DFT results

LDA+U gives ordered Sr₀.₅Ca₀.₅ZrO₃ (P4/mmm) a conduction-band effective mass of 0.48 m0.